Crystal	Theory	Electron barrier [eV]
baddeleyite-type HfO2(−111) covered by Mo(110)	r²SCAN+rVV10 with HSE06 band edges	1.82